Crystal	Space group	Case	Functional	Remark	Result
initially clean TiN(100) with 8.4 H atoms added per nm²	-	recoil ejection of TiH from the surface, outward normal kick, whole TiH moiety, anchored by 4 Ti-N and 1 Ti-H bonds, Ti 2.78 Å below the highest atom, 0.71 nm² cell, 0 K	r2SCAN meta-GGA	-	mean partial charge from Bader analysis on the nitrogen attached to it before momentum transfer -1.72 e
the reaction SiH4* + F* → SiH3* + HF* on Si-terminated tetragonal MoSi2(112) precovered with 9.7 F per nm²	-	1.24 nm² cell	harmonic transition-state theory on r2SCAN+rVV10//rev-vdW-DF2	the same calculation in rev-vdW-DF2 missed its lab check on clean surfaces' barriers; the surface itself rearranges; the layer rearranges into a higher form than its reference, and a lower one may exist; may include a further rebuilding of the surface	log10 of the forward rate constant in s⁻¹ at 200 °C, per site at unit coverages -12.9; log10 of the forward rate constant in s⁻¹ at 300 °C, per site at unit coverages -8.6; log10 of the forward rate constant in s⁻¹ at 400 °C, per site at unit coverages -5.5; log10 of the backward rate constant in site⁻¹ s⁻¹ at 300 °C and unit coverages -1.5
rhombohedral LAO	-	calcium replacing lanthanum, minimum-energy configuration at every charge state	DD-r2SCAN	rough, as the host's stress is far from linear; the supercell may bias an open shell's anisotropy; not checked against measurements	gradient of formation energy against tensile biaxial strain, (001) plane, charge +1, p-type limit (E_F at VBM) -11 meV/%; strain derivative of the defect formation energy for uniaxial stress along [100] (tensile strain positive), charge state +1, E_F at the VBM, minimum over defect orientations -26 meV/%; formation energy change per unit tensile strain under [100] uniaxial stress, highest value over orientations, q = +1, E_F at the valence band maximum 9 meV/%
wurtzite AlN with As on 2.08% of the anion sites	-	stress-free, Al48N47As cell	DFT (PBEsol)	the same calculation in r2SCAN+rVV10 missed its lab check	piezoelectric coupling coefficient k_t^2 7.6 %
gas-phase MeCp protonolysis MeCpPtMe3 + HBr → Pt(CH3)3Br + MeCpH	-	MeCpH: 1-methylcyclopentadiene	transition-state theory with Eckart tunneling on ωB97M-V//ωB97X-D3(BJ)	this method missed its lab check on rates	log10 of the bimolecular rate constant in cm³/(molecule·s) at 100 °C (high-pressure limit) -25.0; log10 of the bimolecular rate constant in cm³/(molecule·s) at 200 °C (high-pressure limit) -22.6; log10 of the bimolecular rate constant in cm³/(molecule·s) at 300 °C (high-pressure limit) -21.1; log10 of the bimolecular rate constant in cm³/(molecule·s) at 400 °C (high-pressure limit) -19.9
shorted metal-ferroelectric-metal structure of Pca2_1 Hf0.5Zr0.5O2(001) with Ti-terminated TiN(111) as top and bottom electrodes	-	8 cation planes thick, ordered alloy, rock-salt TiN strained to fit the film, abrupt single-domain model, polarization counted from cubic fluorite, with Sc in place of all the outermost cations and 1/2 O removed for each outermost cation at its top interface, polarized away from the top interface	r2SCAN+rVV10	not checked against measurements; the film became distorted at an interface	out-of-plane zero-field polarization of the structure at the film center, relative to cubic fluorite 38.3 μC/cm2; electric displacement field at the center of the film 34.1 μC/cm2; out-of-plane strain at the film center relative to bulk with the same in-plane lattice parameters 0.5 %; mean out-of-plane polar shift between the cation and anion sublattices in the bulk 0.29 Å
surface reaction Al(CH3)2Cl2(ads) + TiCl3(ads) → Ti(CH3)Cl3(ads) + Al(CH3)Cl2(ads) on Al-terminated Al3Ti(110)	-	-	harmonic transition-state theory on RPBE//rev-vdW-DF2	the barrier may be too low, as DFT didn't follow the whole path; only an estimate, as no saddle converged	log10 of the forward rate constant in s⁻¹ at 200 °C, per site at unit coverages 1.4; log10 of the forward rate constant in s⁻¹ at 300 °C, per site at unit coverages 3.1; log10 of the forward rate constant in s⁻¹ at 400 °C, per site at unit coverages 4.3; log10 of the backward rate constant in site⁻¹ s⁻¹ at 300 °C and unit coverages 2.2
Ru(0001) with no preadsorbed species	-	band of the torsion of CH3 bonded to C (the higher in wavenumber of 2 such; one mode per cell) at the reacting site after the step SiH3(NiPr2) → SiH3* + NiPr2*, 1.0 nm² surface cell	DFT (PBEsol)	such values missed their lab check in r2SCAN+rVV10; the product may have lower forms	vibrational frequency in the harmonic approximation 346 cm^-1
wurtzite zinc(II) oxide	P6_3mc	phosphorus replacing oxygen, spin-polarized, total moment 0 μB at charge state +3 and 1 μB at charge state +2, not the lowest-energy structure but a metastable one at charge state +3	HSE06 hybrid DFT	the same atoms are lower as another defect; a lower electronic state was found; it has rearranged away from the named sites; one charge is never the lowest (negative U); one vibration describes it poorly; such barriers missed their lab check, and real ones can be far lower	classical h⁺ capture barrier (CCD curve crossing, q_initial = +2) 0.34 eV
boron nitride	-	boron recoil atom, hexagonal BN structure, atom with 3 N neighbours, 192 atoms at 0 K, lattice from r2SCAN+rVV10, recoil direction [0.37 -1 0.63 0.62] (58° from a bond), passing 0.6 Å from the N atom 4.1 Å along the path, one run with a 39.1 eV recoil	r2SCAN molecular dynamics	-	E_pot(t = 22.89 fs) − E_pot(perfect crystal) 24.34 eV; E_pot(t = 35.22 fs) − E_pot(perfect crystal) 29.60 eV; E_pot(t = 51.01 fs) − E_pot(perfect crystal) 30.71 eV; E_pot(t = 77.38 fs) − E_pot(perfect crystal) 26.21 eV; E_pot(t = 114.76 fs) − E_pot(perfect crystal) 24.81 eV; E_pot(t = 171.68 fs) − E_pot(perfect crystal) 23.86 eV
alpha-cristobalite SiO2 (101) surface carrying 4.9 × 10¹⁴ single silanols/cm²	-	band of the bend of OH bonded to Si (the 3rd highest in wavenumber of 3 such; one mode per cell) at the reacting site before the step Ge-O-H* + Hf(NMe2)4 → Ge-O-Hf(NMe2)3* + HNMe2 (earlier: GeCl4 binds at O-H and loses Cl as HCl, then H2O replaces the grafted group's Cl with OH, releasing HCl (three times)), 1.6 nm² surface cell	DFT (PBEsol)	not checked against measurements	IR intensity per cell with the field normal to the surface 88 km/mol
bare (110)-oriented tantalum surface	-	surface Ta atom (bonded to 10 Ta, and to N of the adsorbate; 0.3 Å above the adsorbate-free surface's top heavy atom) beside intact adsorbed SiMe3(NMe2), 0.81 nm⁻² coverage	r2SCAN ΔSCF on r2SCAN+rVV10 geometries	its lab check passed, but had no case like this	E_B(Ta 4f7/2) (E_F = 0, calibrated to one experimental line) 22.30 eV; Ta 4f7/2 BE shift from the substrate signal 0.74 eV; initial-state part of BE(Ta 4f7/2) − BE(substrate Ta 4f7/2) 0.86 eV; Ta 4f7/2 core-level shift from the substrate line (final-state part only) -0.12 eV